Calculated properties

When interstitial Al in c-Zr3N4 (I-43d) is calculated with r²SCAN, the volume that one added Al atom takes up is 35.6 Å³ and the change of the cell's net moment with one Al atom added is 0.00 μB.
We ran r²SCAN on Pt$_6$InSn (No. 225) and found that its shear modulus is 70 GPa and its Young's modulus is 191 GPa.